DFT results

crystal  symmetry  system  experiment  theory  result
In3GaP4  I-42m  -  -  r2SCAN  isotropic shear modulus μ (Hill approximation) 39.34 GPa; VRH Young's modulus 99.91 GPa; c11 107.5 GPa; c12 54.63 GPa; c13 55.07 GPa
WLiAgO4  I-4  in the unit cell of NaLiWO4  -  PBEsol  isotropic shear modulus μ (Hill approximation) 10.59 GPa; VRH Young's modulus 28.83 GPa; c11 47.47 GPa; c12 21.64 GPa; c13 32.36 GPa
Fe2SrO6  P63/mcm  in the unit cell of SrRu2O6  -  PBEsol  isotropic shear modulus μ (Hill approximation) 38.13 GPa; VRH Young's modulus 95.57 GPa; c11 151.0 GPa; c12 51.44 GPa; c13 30.54 GPa; c33 84.66 GPa
BiAgSrBa  F-43m  -  -  AM05  isotropic shear modulus μ (Hill approximation) 21.16 GPa; VRH Young's modulus 52.34 GPa; c11 63.84 GPa; c12 17.77 GPa; c44 20.00 GPa; Hill-averaged Poisson ratio 0.237
Pt3RhRuLa  Imma  -  -  SevenNet-l3i5 (machine-learned potential)  isotropic shear modulus μ (Hill approximation) 60.53 GPa; VRH Young's modulus 163.8 GPa; Hill-averaged Poisson ratio 0.353; isotropic aggregate VP 4.393 km s⁻¹; polycrystalline transverse sound velocity 2.091 km s⁻¹; ΘD (elastic) 264.5 K
In3Ga2Sb5  I-4m2  -  -  PBEsol  isotropic shear modulus μ (Hill approximation) 23.41 GPa; VRH Young's modulus 59.99 GPa; c11 80.09 GPa; c12 21.71 GPa; c13 35.04 GPa; c33 67.62 GPa
Zn2Ge2AsP2Sb  P1  -  -  PET-MAD-S 1.6 (machine-learned potential)  isotropic shear modulus μ (Hill approximation) 39.51 GPa; VRH Young's modulus 98.91 GPa; Hill-averaged Poisson ratio 0.252; isotropic aggregate VP 4.914 km s⁻¹; polycrystalline transverse sound velocity 2.830 km s⁻¹; ΘD (elastic) 331.4 K
LaHg5Sr4  P4/mmm  -  -  MACE-MPA-0 (machine-learned potential)  isotropic shear modulus μ (Hill approximation) 17.59 GPa; VRH Young's modulus 44.30 GPa; c11 50.52 GPa; c12 21.52 GPa; c13 20.40 GPa; c33 50.67 GPa
GaBP2  P-4m2  in the unit cell of GaBAs2  -  MACE-MPA-0 (machine-learned potential)  isotropic shear modulus μ (Hill approximation) 42.22 GPa; VRH Young's modulus 100.4 GPa; c11 108.6 GPa; c12 14.76 GPa; c13 30.86 GPa; c33 116.9 GPa
LuAuPd4  F-43m  -  -  PBEsol  isotropic shear modulus μ (Hill approximation) 65.88 GPa; VRH Young's modulus 174.4 GPa; c11 237.8 GPa; c12 128.0 GPa; c44 74.43 GPa; Hill-averaged Poisson ratio 0.323
scheelite-type MoCaO4  I41/a  -  shear modulus = 40 GPa, Young's modulus = 103 GPa, C11 = 144 GPa (powellite, single crystal, 298 K), C12 = 66.4 GPa (tetragonal, single crystal, 298 K), C13 = 44.8 GPa (single crystal, 293 K), C33 = 126.5 GPa (tetragonal, single crystal, 298 K)  PET-MAD-S 1.6 (machine-learned potential)  isotropic shear modulus μ (Hill approximation) 39.27 GPa; VRH Young's modulus 102.0 GPa; c11 146.7 GPa; c12 67.20 GPa; c13 51.42 GPa; c33 128.5 GPa
RhRbS2  R-3m  -  -  PET-OMat-S (machine-learned potential)  isotropic shear modulus μ (Hill approximation) 33.26 GPa; VRH Young's modulus 84.55 GPa; c11 129.1 GPa; c12 36.83 GPa; c13 37.57 GPa; c33 83.35 GPa
SnZrTe4  Cmc21  -  -  PET-OMat-S+D3(BJ) (machine-learned potential)  isotropic shear modulus μ (Hill approximation) 19.49 GPa; VRH Young's modulus 48.53 GPa; Hill-averaged Poisson ratio 0.245
Sn7Si5  Pm  -  -  PET-MAD-S 1.6 (machine-learned potential)  isotropic shear modulus μ (Hill approximation) 29.12 GPa; VRH Young's modulus 73.99 GPa; Hill-averaged Poisson ratio 0.270; hardness (Vickers, empirical estimate) 4.398 GPa; isotropic aggregate VP 4.403 km s⁻¹; polycrystalline transverse sound velocity 2.470 km s⁻¹
Li2MnSiTe4  I-42m  -  -  PBEsol  isotropic shear modulus μ (Hill approximation) 9.37 GPa; VRH Young's modulus 25.53 GPa; c11 43.52 GPa; c12 32.24 GPa; c13 23.24 GPa; c33 37.69 GPa
Hg5CdS2Te4  P3m1  -  -  PET-OMat-S (machine-learned potential)  isotropic shear modulus μ (Hill approximation) 13.21 GPa; VRH Young's modulus 35.33 GPa; c11 57.42 GPa; c12 26.10 GPa; c13 23.73 GPa; c33 63.25 GPa
Mn4PdPtNi4  P4/m  -  -  PET-OMat-S (machine-learned potential)  isotropic shear modulus μ (Hill approximation) 62.71 GPa; VRH Young's modulus 165.1 GPa; c11 220.3 GPa; c12 83.21 GPa; c13 139.5 GPa; c33 190.9 GPa
RhFe2Zr3  P4/mmm  -  -  SevenNet-l3i5 (machine-learned potential)  isotropic shear modulus μ (Hill approximation) 11.14 GPa; VRH Young's modulus 32.66 GPa; c11 209.2 GPa; c12 131.1 GPa; c13 136.9 GPa; c33 209.0 GPa
In4AlSb2As3  R3m  -  -  MACE-MPA-0 (machine-learned potential)  isotropic shear modulus μ (Hill approximation) 20.12 GPa; VRH Young's modulus 52.99 GPa; c11 80.87 GPa; c12 34.61 GPa; c13 28.98 GPa; c33 87.76 GPa
W7Ta  Immm  -  -  EAM (force field)  isotropic shear modulus μ (Hill approximation) 144.0 GPa; VRH Young's modulus 371.1 GPa; Hill-averaged Poisson ratio 0.288; isotropic aggregate VP 5.054 km s⁻¹; polycrystalline transverse sound velocity 2.756 km s⁻¹; ΘD (elastic) 362.7 K
HfTiPd4  P42/mmc  -  -  PET-OMat-S (machine-learned potential)  isotropic shear modulus μ (Hill approximation) 39.92 GPa; VRH Young's modulus 110.4 GPa; highest phonon frequency at q = 0 for the cell used in the calculation 253.2 cm^-1; relative energy vs. Cmmm ordering -7.154 meV/atom; Hill-averaged Poisson ratio 0.383
AgRbSiBr6  P312  -  -  r2SCAN  isotropic shear modulus μ (Hill approximation) 4.16 GPa; VRH Young's modulus 11.32 GPa; c11 26.40 GPa; c12 17.39 GPa; c13 9.13 GPa
PdCo3  Imm2  -  -  MACE-MPA-0 (machine-learned potential)  isotropic shear modulus μ (Hill approximation) 85.81 GPa; VRH Young's modulus 223.3 GPa; Hill-averaged Poisson ratio 0.301; isotropic aggregate VP 5.587 km s⁻¹; polycrystalline transverse sound velocity 2.981 km s⁻¹; ΘD (elastic) 431.0 K
Al2In6Sb3As5  R3m  -  -  PET-OMat-S (machine-learned potential)  isotropic shear modulus μ (Hill approximation) 23.84 GPa; VRH Young's modulus 61.00 GPa; c11 80.87 GPa; c12 30.20 GPa; c13 25.46 GPa; c33 90.41 GPa
Hg3BeSTe3  Amm2  -  -  PET-OMat-S (machine-learned potential)  isotropic shear modulus μ (Hill approximation) 16.89 GPa; VRH Young's modulus 44.58 GPa; Hill-averaged Poisson ratio 0.319; isotropic aggregate VP 3.015 km s⁻¹; polycrystalline transverse sound velocity 1.554 km s⁻¹; ΘD (elastic) 165.9 K
PtBaN  P42/mmc  -  -  SevenNet-l3i5 (machine-learned potential)  isotropic shear modulus μ (Hill approximation) 51.11 GPa; VRH Young's modulus 128.9 GPa; c11 288.8 GPa; c12 25.36 GPa; c13 37.54 GPa; c33 106.4 GPa
In2SSeTe  Pm  -  -  PET-OMat-S+D3(BJ) (machine-learned potential)  isotropic shear modulus μ (Hill approximation) 15.49 GPa; VRH Young's modulus 40.71 GPa; Hill-averaged Poisson ratio 0.314; isotropic aggregate VP 3.224 km s⁻¹; polycrystalline transverse sound velocity 1.678 km s⁻¹; ΘD (elastic) 183.5 K
K2GeBr6  I4/m  -  -  r2SCAN  isotropic shear modulus μ (Hill approximation) 5.34 GPa; VRH Young's modulus 14.25 GPa; c11 24.79 GPa; c12 5.52 GPa; c13 11.97 GPa
PtV3N  Pm-3m  -  -  MACE-MPA-0 (machine-learned potential)  isotropic shear modulus μ (Hill approximation) 102.2 GPa; VRH Young's modulus 269.2 GPa; c11 406.6 GPa; c12 165.0 GPa; c44 91.33 GPa; Hill-averaged Poisson ratio 0.317
Ga5AuLa3  P-62m  -  -  PET-OMat-S (machine-learned potential)  isotropic shear modulus μ (Hill approximation) 26.49 GPa; VRH Young's modulus 69.24 GPa; c11 79.23 GPa; c12 45.30 GPa; c13 48.36 GPa; c33 99.49 GPa
BeCuSe2  I-42d  -  -  PET-OMat-S (machine-learned potential)  isotropic shear modulus μ (Hill approximation) 15.07 GPa; VRH Young's modulus 42.16 GPa; c11 84.37 GPa; c12 67.95 GPa; c13 60.84 GPa; c33 80.05 GPa
Zn2Hg2CdTe5  R3m  -  -  SevenNet-l3i5 (machine-learned potential)  isotropic shear modulus μ (Hill approximation) 14.16 GPa; VRH Young's modulus 37.60 GPa; c11 58.86 GPa; c12 26.50 GPa; c13 22.60 GPa; c33 67.14 GPa